Computed values

* saddle point of the gas-phase TiF4 + CH3C(O)OH → Ti(CH3C(O)O)F3 + HF protolysis step, singlet PES: ωB97X-D3(BJ) Ti-F distance (breaking bond) 2.28 Å, Ti-F Mayer bond order (breaking bond) 0.29, H-O distance (breaking bond) 1.63 Å, H-O Mayer bond order (breaking bond) 0.11, Ti-O distance (forming bond) 1.97 Å, Ti-O Mayer bond order (forming bond) 0.91
* cubic scandium oxide (Ia-3, No. 206), substitutional Mn impurity at the Sc site (MnSc), Wyckoff 8a site with 6 O neighbours, mean distance 2.12 Å, under the most favourable growth conditions, Δμ_Mn = -2.97 eV and Δμ_Sc = -7.13 eV relative to the elemental phases: r2SCAN with HSE06 band edges (remark: not checked against measurements) formation energy with Fermi level at valence band top (charge +1) -2.13 eV, formation energy with Fermi level at valence band top (charge 0) 0.53 eV, formation energy with Fermi level at valence band top (charge -1) 3.80 eV, formation energy with Fermi level in mid gap 0.53 eV
* AlTi2N (P6_3/mmc, No. 194), Y diffusion via vacancies, Al-site substitutional–vacancy pair, vacancy also on the Al site: RPBE on r2SCAN geometries (remark: not checked against measurements) solute-vacancy binding energy (positive if they attract) 0.37 eV
* amorphous Si4O5N2, reaction Si-N + HCl → Si-Cl + H-N of one molecule with one Si-N bond, at one 1.75 Å bond picked for a low transition state, with the attacked Si bonded to 2 O and 2 N, and the leaving N to 3 Si at angles of 115° and 129° to the bond: r2SCAN+rVV10 (remark: a learned potential made the glass) zero-point correction to the energy of the molecule beside the bond before it reacts (relative to the free gas and the empty glass) 0.05 eV
* Q³ α-cristobalite SiO2(101) surface (4.9 SiOH nm⁻²), band of the Si-O stretch of OH bonded to Si (mixed with the motion of the slab's own bonds; the higher in wavenumber of 2 such; 2 modes per cell) at the reacting site before the step O-HfCl3* + MeNH2 → O-HfCl2(NHMe)* + HCl (earlier: HfCl4 binds at O-H and loses Cl as HCl), cell area 1.6 nm²: GGA-PBEsol (remark: not checked against measurements) infrared intensity (per cell, field normal to the surface) 4.5 km/mol
* Ta (tantalum) (Im-3m, No. 229), mixed 1/2⟨111⟩ dislocation (character angle 71°) with an He interstitial, b = 1/2⟨111⟩, line direction ⟨111⟩, slip plane (110), defect spacing of 8.5 Å along the line: GGA-PBEsol (remark: the same calculation in r2SCAN missed its lab check) binding energy to the dislocation (positive if they attract) 0.63 eV
* interstitial Y atom in organosilicate glass (SiCOH) with 25% CH2 bridges, in the 0 charge state, mean over the most stable site of each cell: r²SCAN (remark: this method missed its lab check; the glass is a bond-switching model) distance from Y to its nearest atom 2.11 Å
* Cl-passivated Ge(111), one Cl per top Ge, with 2.4 nm⁻² O added by adsorption, removal of one surface atom as GeCl(g), 1.25 nm² surface cell: rev-vdW-DF2//r2SCAN+rVV10 (remark: not checked against measurements; a rebuilt layer, which a real surface needn't reach; an upper bound) removal energy (at the easiest site found, with any ligands taken from the surface) 2.53 eV
* GaAs:Sc (F-43m, N_Sc = 6.9×10²⁰ cm⁻³, 3.12% of Ga sites), non-SOC calculation, ordered array of neutral impurities, host at its undoped r2SCAN lattice constants: r²SCAN (remark: not checked against measurements) mean energy of the Sc d level in the conduction band (above the valence band edge) 1.97 eV, bottom of the Sc d level in the conduction band (above the valence band edge) 1.67 eV, top of the Sc d level in the conduction band (above the valence band edge) 2.31 eV, filling of the Sc d level in the conduction band 0.0 %, share on Sc of the Sc d level in the conduction band 49 %
* HfSiO4 (hafnium silicate) (I4_1/amd, No. 141), substitutional F impurity at the O site next to a Hf monovacancy (FO–VHf), charge -1, atom: Hf with 7 O at 1.97 to 2.28 Å and 1 F at 2.43 Å, 2.4 Å from the defect: PBEsol ΔSCF on r2SCAN geometries (remark: such values missed their lab check, which had only other elements; the frozen core may make Hf's shifts 10 to 20% too large) core-level Hf 4f binding-energy shift (relative to the perfect crystal) -0.32 eV
* sphalerite (zinc sulfide), Ge interstitial (Ge_{i}), lowest-energy state along the hop path: HSE (remark: a rival form or path lies close; not checked against measurements) lowest principal value of the elastic dipole (positive if it expands the crystal) (charge 0) 12.9 eV, middle principal value of the elastic dipole (positive if it expands the crystal) (charge 0) 12.9 eV, highest principal value of the elastic dipole (positive if it expands the crystal) (charge 0) 19.2 eV
* CH2CH2OH* on Mo(110) at an EtCp precoverage of 2.3 nm⁻², surface cell area 1.75 nm²: rev-vdW-DF2 (remark: this method missed its lab check on clean surfaces) formation energy (against CH4(g), H2O(g) and H2(g)) 1.71 eV
* a-GeSe, reaction Ge-Se + HF → Ge-F + H-Se of one molecule with one Ge-Se bond, one typical bond, r = 2.4 Å, θ(Ge–Se–Ge) = 98°, nearest neighbors of attacked Ge: 4 Se, of leaving Se: 2 Ge: r2SCAN+rVV10 (remark: a learned potential made the glass) calculated gap of the cell at Γ (before the molecule comes) 0.90 eV, calculated gap of the cell at Γ (with the molecule beside it, before it reacts) 0.95 eV, calculated gap of the cell at Γ (in the product) 0.83 eV
* corundum (alumina), substitutional Hf impurity at the Al site next to a substitutional N impurity at the O site (HfAl–NO), charge -1, spin 1/2, about C1 symmetry, nucleus: O with 3 Al at 1.79 to 1.99 Å and 1 Hf at 2.08 Å, 2.08 Å from the atom with the most spin: DD-PBE0 on HSE06 geometries isotropic ¹⁷O hyperfine coupling a 2.12 MHz, axial ¹⁷O hyperfine coupling b (A∥ = a + 2b) -5.76 MHz, net spin on the atom (in its Voronoi cell) 0.071 electrons
* rutile (titanium dioxide), substitutional Al impurity at the Ti site next to a substitutional F impurity at the O site (AlTi–FO), charge +1, spin 1/2, about C1 symmetry, nucleus: O with 3 Ti at 1.90 to 2.01 Å, 2.79 Å from the atom with the most spin, mean of 2 alike: DD-PBE0 on HSE06 geometries isotropic ¹⁷O hyperfine coupling a -4.13 MHz, axial ¹⁷O hyperfine coupling b (A∥ = a + 2b) -4.48 MHz, quadrupole coupling eQVzz/h of ¹⁷O 1.44 MHz, net spin on the atom (in its Voronoi cell) 0.025 electrons
* c-boron nitride, substitutional Ni impurity at the B site (NiB), charge +1, spin 1, about Cs symmetry, nucleus: N with 3 B at 1.53 to 1.55 Å and 1 Ni at 1.77 Å, 1.77 Å from the atom with the most spin: DD-PBE0 on HSE06 geometries isotropic ¹⁴N hyperfine coupling a 9.04 MHz, axial ¹⁴N hyperfine coupling b (A∥ = a + 2b) 7.26 MHz, quadrupole coupling eQVzz/h of ¹⁴N 0.42 MHz, net spin on the atom (in its Voronoi cell) 0.253 electrons